Calculated properties

Task: estimate the rev-vdW-DF2 result for ZnSnO2 [P-6m2].
Answer: density of states within about 0.2 eV of the Fermi level 0.157 states/eV per atom

Task: estimate the rVV10 result for ThCu2 [P6/mmm].
Answer: density of states within about 0.2 eV of the Fermi level 0.763 states/eV per atom and mean Fermi velocity 3.948 10⁵ m/s

Q: What does r2SCAN give for HfZr2NbN4 [R3m]?
A: The density of states within about 0.2 eV of the Fermi level is 0.348 states/eV per atom.

Task: estimate the PBE result for PdNi3Ge2Si2 [#6].
Answer: density of states within about 0.2 eV of the Fermi level 0.321 states/eV per atom

Task: estimate the r2SCAN result for a sheet of NbSe2 (+1.5% biaxial strain in its plane).
Answer: density of states within about 0.2 eV of the Fermi level 0.941 states/eV per atom, energy relative to the unstrained cell 5.939 meV/atom and mean in-plane stress, positive in tension 1.822 N/m

Task: estimate the LDA (VWN) result for GaAlNAs [#160].
Answer: density of states within about 0.2 eV of the Fermi level 0.133 states/eV per atom

Task: estimate the PBEsol result for Ba2RuNbO6 [#123] (+1.5% biaxial strain in the (110) plane).
Answer: density of states within about 0.2 eV of the Fermi level 0.312 states/eV per atom, spin polarisation near the Fermi level -18.71 %, largest spin moment on one atom 0.602 μB, energy relative to the unstrained cell 5.877 meV/atom and mean in-plane stress, positive in tension 4.859 GPa

Task: estimate the PW91 result for CsCl-type LaAg [#221].
Answer: density of states within about 0.2 eV of the Fermi level 1.073 states/eV per atom and mean Fermi velocity 4.483 10⁵ m/s

Task: estimate the PBEsol result for HgAsSe2 [R-3m].
Answer: density of states within about 0.2 eV of the Fermi level 0.456 states/eV per atom, mean Fermi velocity 7.629 10⁵ m/s, elastic constant C11 93.20 GPa, elastic constant C12 57.72 GPa, elastic constant C13 58.25 GPa and elastic constant C33 76.94 GPa

Task: estimate the rev-vdW-DF2 result for Zn4SSe3 [#25].
Answer: density of states within about 0.2 eV of the Fermi level 0.170 states/eV per atom

Q: What does LDA give for hcp Hf [P63/mmc]?
A: The density of states within about 0.2 eV of the Fermi level is 0.814 states/eV per atom and the mean Fermi velocity is 3.856 10⁵ m/s.

Task: estimate the LAK result for La2CoO4 [#139].
Answer: density of states within about 0.2 eV of the Fermi level 0.107 states/eV per atom, spin polarisation near the Fermi level -22.65 % and largest spin moment on one atom 2.361 μB
When La2CoO4 (phase not stated) is measured, the ordered moment is 2.9 μB (single crystal, for Co, same in both magnetic phases, not corrected for zero-point reduction, neutron diffraction).

Q: What does PBE give for NiP [#194] (on the lattice of NiAs)?
A: The density of states within about 0.2 eV of the Fermi level is 0.678 states/eV per atom, the mean Fermi velocity is 4.466 10⁵ m/s and the largest spin moment on one atom is 0.000 μB.

Task: estimate the PBEsol result for Ga2AsSb [#160] (on the lattice of In2AsSb) (remark: doubtful).
Answer: density of states within about 0.2 eV of the Fermi level 0.079 states/eV per atom

Q: What does PBE give for Co3Ag [#47] (-3% biaxial strain in the (001) plane)?
A: The density of states within about 0.2 eV of the Fermi level is 1.083 states/eV per atom, the mean Fermi velocity is 2.650 10⁵ m/s, the spin polarisation near the Fermi level is -72.22 % and the largest spin moment on one atom is 1.689 μB.

Task: estimate the TPSS result for TiZr2HfSi4 [#25].
Answer: density of states within about 0.2 eV of the Fermi level 0.402 states/eV per atom

Task: estimate the r2SCAN result for YNbB4 [#47].
Answer: density of states within about 0.2 eV of the Fermi level 0.129 states/eV per atom

Task: estimate the MS2 result for NbMoCSi [#160].
Answer: density of states within about 0.2 eV of the Fermi level 0.838 states/eV per atom and mean Fermi velocity 3.555 10⁵ m/s

Q: What does r2SCAN give for NaAsTe2 [#127]?
A: The density of states within about 0.2 eV of the Fermi level is 0.702 states/eV per atom.

Task: estimate the RPBE result for MnFeNi2 [#47] (-3.6% uniaxial strain along [001]).
Answer: density of states within about 0.2 eV of the Fermi level 0.983 states/eV per atom, spin polarisation near the Fermi level -18.21 % and largest spin moment on one atom 3.093 μB

Q: What does PBEsol give for CeB6 [#221] (remark: doubtful)?
A: The density of states within about 0.2 eV of the Fermi level is 0.719 states/eV per atom and the spin polarisation near the Fermi level is 55.93 %.

Task: estimate the LDA result for V3As2Se3 [#189] (+3% shear strain between [0001] and [1-100]) (remark: not the ground state).
Answer: density of states within about 0.2 eV of the Fermi level 0.827 states/eV per atom, spin polarisation near the Fermi level 41.42 % and largest spin moment on one atom 1.197 μB

Q: What does PBEsol+SOC give for β-MgPd3?
A: The density of states within about 0.2 eV of the Fermi level is 0.979 states/eV per atom.

Task: estimate the PBEsol result for MoIr [R-3m].
Answer: density of states within about 0.2 eV of the Fermi level 0.794 states/eV per atom, mean Fermi velocity 6.414 10⁵ m/s and energy relative to the P-3m1 structure -229.0 meV/atom